First-principles data

tetragonal Sr2SnO4(110) (space group #138), top layer Sr2SnO4, then O, from the bulk band edges by r2SCAN → ionization energy 4.97 eV